According to r2SCAN+rVV10, GeSbTe3 (space group R3m) has a theoretical energy band gap of 0.00 eV.